Calculated properties

At the r²SCAN level, As in R-3m shows a magnetization M of 0.00 μB/atom. According to r²SCAN, CsOH in Cmc2_1, No. 36 has a V/N of 18.5 Å^3/atom.